ZnNi2O4 (space group #88)
functional: r2SCAN+U
pressure derivative of the highest mode frequency: 5.4 cm-1/GPa
mode Grüneisen parameter γ of the highest optical phonon: 1.53
minimum mode Grüneisen parameter for frequencies at or above 50 cm-1: 0.23
incompressibility: 190 GPa

YPS4 (space group I41/acd)
functional: r2SCAN
pressure derivative of the highest mode frequency: 3.6 cm-1/GPa
mode Grüneisen parameter γ of the highest optical phonon: 0.26
minimum mode Grüneisen parameter for frequencies at or above 50 cm-1: 0.05
incompressibility: 44 GPa

D024 ZrPd3 (space group P63/mmc)
functional: r2SCAN
pressure derivative of the highest mode frequency: 2.9 cm-1/GPa
mode Grüneisen parameter γ of the highest optical phonon: 2.53
minimum mode Grüneisen parameter for frequencies at or above 50 cm-1: 1.6
incompressibility: 186 GPa

TbNiIn2 (space group #63)
functional: r2SCAN
pressure derivative of the highest mode frequency: 3.6 cm-1/GPa
mode Grüneisen parameter γ of the highest optical phonon: 1.64
minimum mode Grüneisen parameter for frequencies at or above 50 cm-1: 1.5
incompressibility: 89 GPa